At the r²SCAN+rVV10 level, silver gold fluoride (AgAuF4) (Immm) shows a density-of-states mass md* for holes of 10 m_0, an effective valence band density of states (300 K) of 8.2e+20 cm⁻³ and a splitting of the top two valence bands of 0.09 eV.

At the r²SCAN+rVV10 level, C2H8AgClN2O4 (P21/c) shows a density-of-states mass md* for holes of 3.6 m_0, an effective valence band density of states (300 K) of 1.7e+20 cm⁻³ and a splitting of the top two valence bands of 0.12 eV.

At the r²SCAN+U+rVV10 level, FeCr2O8(NO2) (C2/m) shows a density-of-states mass md* for holes of 4.3 m_0, an effective valence band density of states (300 K) of 2.2e+20 cm⁻³ and an energy separation to the next valence band of the same spin of 0.08 eV.

According to r²SCAN+rVV10, CuC4NH3I (P-1) has a density-of-states mass md* for holes of 3.2 m_0, an effective valence band density of states (300 K) of 1.4e+20 cm⁻³ and a splitting of the top two valence bands of 0.15 eV.

According to r²SCAN+rVV10, ordered SbTe0.5S2.5 (Cmcm) has a density-of-states mass md* for holes of 1.4 m_0, an effective valence band density of states (300 K) of 4.2e+19 cm⁻³ and a splitting of the top two valence bands of 0.00 eV.

At the r²SCAN+rVV10 level, F3MoN (P-1) shows a density-of-states mass md* for holes of 8.4 m_0, an effective valence band density of states (300 K) of 6.1e+20 cm⁻³ and a splitting of the top two valence bands of 0.33 eV.

At the r²SCAN+U+rVV10 level, CrO15P5 (Pc) shows a density-of-states mass md* for holes of 7.5 m_0, an effective valence band density of states (300 K) of 5.2e+20 cm⁻³ and an energy separation to the next valence band of the same spin of 0.00 eV.

At the r²SCAN+rVV10 level, Bi5Nb3O15 (Pnc2) shows a density-of-states mass md* for holes of 6.3 m_0, an effective valence band density of states (300 K) of 4e+20 cm⁻³ and a splitting of the top two valence bands of 0.00 eV.

At the r²SCAN+rVV10 level, C34H18O20Sr5 (P-1) shows a density-of-states mass md* for holes of 13 m_0, an effective valence band density of states (300 K) of 1.2e+21 cm⁻³ and a splitting of the top two valence bands of 0.00 eV.

According to r²SCAN+rVV10, CuI2Cl (P21/m) has a density-of-states mass md* for holes of 2.3 m_0, an effective valence band density of states (300 K) of 8.8e+19 cm⁻³ and a splitting of the top two valence bands of 0.00 eV.

At the r²SCAN+rVV10 level, thallium titanium sulfide (Tl2TiS3) (P21/m) shows a density-of-states mass md* for holes of 1.1 m_0, an effective valence band density of states (300 K) of 2.8e+19 cm⁻³ and a splitting of the top two valence bands of 0.39 eV.

According to r²SCAN+rVV10, C8H12Ag2FeN4O2S2 (P21/c) has a density-of-states mass md* for holes of 12 m_0, an effective valence band density of states (300 K) of 9.9e+20 cm⁻³ and a splitting of the top two valence bands of 0.00 eV.

At the r²SCAN+rVV10 level, VPS4 (C2/m) shows a density-of-states mass md* for holes of 9.0 m_0, an effective valence band density of states (300 K) of 6.8e+20 cm⁻³ and an energy separation to the next valence band of the same spin of 0.00 eV.

According to r²SCAN+rVV10, (NH4)2Mg3(SO4)3(OH)2·2H2O (Cmc21) has a density-of-states mass md* for holes of 9.0 m_0, an effective valence band density of states (300 K) of 6.7e+20 cm⁻³ and a splitting of the top two valence bands of 0.00 eV.

According to r²SCAN+rVV10, CrPSSe3 (C2/m) has a density-of-states mass md* for holes of 1.5 m_0, an effective valence band density of states (300 K) of 4.5e+19 cm⁻³ and an energy separation to the next valence band of the same spin of 0.08 eV.

At the r²SCAN+rVV10 level, ordered SnSe1.5S0.5 (Pmn21) shows a density-of-states mass md* for holes of 2.9 m_0, an effective valence band density of states (300 K) of 1.2e+20 cm⁻³ and a splitting of the top two valence bands of 0.00 eV.